Calculated properties

Mo in Im$\bar{3}$m, ordered alloy with Ni on 1 of 16 Mo sites, neutral Mo$_{15}$Ni supercell, space group Pm-3m, uniaxial tension along [100], transverse stresses relaxed / r2SCAN (remark: not checked against measurements; earlier instabilities weren't tested) / tensile σ$_{ideal}$ (first true-stress peak): 25.4 GPa / engineering tensile strain at peak stress: 12.5 % / relative change in theoretical tensile strength σ$_{th}$ vs. the pure host: -19.5 %
Co at the Σ17 (410)[001] symmetric tilt grain boundary in fcc Cu, 1.26 solute atoms per nm² / r2SCAN (remark: this method missed its lab check; the functionals disagree on the sign) / most negative segregation energy among the sites, from the most stable site in bulk Cu (negative = attractive): -0.12 eV